Calculated properties

Crystal & Symmetry & System & Method & Remark & Result \\
\hline
zinc-blende SiGe & F-43m & boron substituting for germanium paired with a hydrogen interstitial, an ordered alloy, charge 0, C3v symmetry, local vibrational mode: the highest of 6, an asymmetric B-H-Si stretch & HSE06 at r2SCAN's lattice & rough, as the stretch pulls hard on its neighbours & harmonic vibrational frequency (64-site supercell, single k-point) 1943 cm⁻¹ \\
hydroxylated α-Al2O3(0001) slab bearing 15.3 bridging OH per square nanometer of surface & - & band of the symmetric Si-Cl stretch of Cl bonded to Si (mixed with the motion of the slab's own bonds; skeletal bend at Si bonded to three Cl and O; one mode per cell) at the reacting site after the step O-H* + SiCl4 → O-SiCl3* + HCl, 1.4 nm² cell & rev-vdW-DF2 & such values missed their lab check in r2SCAN+rVV10; the product may have lower forms; less sure, as it couples to atoms that were held & harmonic wavenumber 423 cm⁻¹ \\
gaseous ReMe4⁺ & - & triplet, cation of: tetramethylrhenium & ωB97X-D3(BJ) & - & ZPE 3.857 eV \\
sinoite (disilicon dinitride oxide) & - & chlorine substituting for nitrogen & hybrid DFT (HSE06) & - & shortest Cl–Si separation, defect charge +2 2.12 angstrom; Cl displacement from the ideal lattice site, charge state +2 0.57 angstrom; shortest Cl–Si separation, defect charge 0 2.10 angstrom; Cl displacement from the ideal lattice site, charge state 0 2.09 angstrom; shortest Cl–Si separation, defect charge -1 2.40 angstrom; Cl displacement from the ideal lattice site, charge state -1 2.10 angstrom \\
CH2CCH* dissociation into CH2C* and CH* on Ir(111) & - & - & harmonic transition-state theory on optB88-vdW//rev-vdW-DF2 & the same calculation in rev-vdW-DF2 missed its lab check on barriers & 200 °C forward rate constant, log10(k/s⁻¹) 4.3; 300 °C forward rate constant, log10(k/s⁻¹) 5.9; 400 °C forward rate constant, log10(k/s⁻¹) 7.0; log10 of the reverse rate constant in s⁻¹ at 300 °C, per site at unit coverages 0.4 \\
2H-molybdenum disulfide & P63/mmc & iron interstitial & hybrid DFT (HSE06) & a lower state may be missing; this method missed its lab check & most positive stable charge 2 e; lowest thermodynamically stable charge state 0.00 e \\
4H-SiC & P63mc & S on C's site, in its lowest form at each charge & hybrid DFT (HSE06) & not checked against measurements & relaxation volume ΔV_rel of the +1 charge state, Fermi energy at the valence band edge 10.1 Å³; ΔV_rel (q = +1, E_F = E_C) 10.5 Å³; linear strain dependence of the formation energy under in-plane biaxial tension on (001), defect charge +1, Fermi level pinned at the valence band edge -310 meV/%; lowest slope of formation energy vs. tensile strain among defect orientations, uniaxial stress along [100], charge +1, Fermi level at the valence band maximum -128 meV/%; maximum strain derivative of the defect formation energy over orientations, uniaxial tension along [100], charge state +1, Fermi level at the VBM -112 meV/% \\
reactant complex of the gas-phase protolysis Rh(C2H4)2Cp + HCl → Rh(C2H4)2Cl + CpH & - & singlet & ωB97M-V//ωB97X-D3(BJ) & not checked against measurements & relative enthalpy at 298 K (vs. separated reactants) -29.4 kJ/mol \\
dissociation of adsorbed CCHCHO into adsorbed CCHCO and H on Cu(111) & - & - & harmonic transition-state theory on RPBE//rev-vdW-DF2 & - & 200 °C forward rate constant, log10(k/s⁻¹) 1.7; 300 °C forward rate constant, log10(k/s⁻¹) 3.8; 400 °C forward rate constant, log10(k/s⁻¹) 5.2; log10 of the reverse rate constant in s⁻¹ at 300 °C, per site at unit coverages 7.2 \\
dissociation of adsorbed BBB into adsorbed B2 and B on Ru(0001) & - & - & r2SCAN+rVV10//rev-vdW-DF2 & the same calculation in rev-vdW-DF2 missed its lab check & intrinsic activation energy of the surface step, from the adsorbed reactant 0.87 eV \\
oxygen vacancy in amorphous indium–zinc oxide (In:Zn atomic ratio 1:3) & - & 153-atom sample no. 6 & HSE06 (relaxed in HSE06) & a learned potential made the glass; not checked against measurements; the RPA puts such levels lower in energy & depth of the thermodynamic transition level ε(+2/0) below the CBM, using the most stable site for each charge -0.53 eV \\
Ge(100) (2×1) reconstructed surface with every dimer atom capped by one H & - & reaction Ge-H* + GeCl4 → Ge-Cl* + GeHCl3, 1.28 nm² cell & r2SCAN+rVV10 & not checked against measurements & ΔE, separated reactants → adsorbed products -0.60 eV; ΔE, separated reactants → separated products -0.25 eV; energy of desorption of the volatile product 0.34 eV \\